Calculated properties

We ran DFT (r2SCAN) on CuRhGeS4 in Imma and found that its ω_max is 406 cm^-1, its average phonon wavenumber is 245 cm^-1, its Debye characteristic temperature from the first moment of the phonon spectrum is 469 K, its widest phononic band gap is 0 cm^-1, its zero-point vibrational energy is 45.5 meV atom⁻¹ and its specific heat at constant volume at 298 K is 0.418 J/(g K).
We ran HSE06 + spin-orbit coupling on electrons in SiAsS in P-1 and found that its Seebeck coefficient at 900 K and a carrier concentration of 1e+18 cm⁻³ is -664 μV K⁻¹, its Seebeck coefficient at 900 K and a carrier concentration of 1e+19 cm⁻³ is -466 μV K⁻¹, its Seebeck coefficient at 900 K and a carrier concentration of 1e+20 cm⁻³ is -273 μV K⁻¹ and its Seebeck coefficient at 900 K and a carrier concentration of 1e+21 cm⁻³ is -115 μV K⁻¹.
When Rh4GaLiO8 in F-43m, cubic is calculated with DFT (r2SCAN) (remark: signs depend on the cell's orientation), the piezoelectric stress coefficient e14 is -0.04 C/m2.
When conduction-band electrons in Au2ZnO4 in I41/a, tetragonal is calculated with HSE06 + spin-orbit coupling, the maximum PF/τ at room temperature is 21 ×10¹⁰ W/(m K² s), the maximum PF/τ at 600 K is 28 ×10¹⁰ W/(m K² s) and the maximum PF/τ at 900 K is 30 ×10¹⁰ W/(m K² s).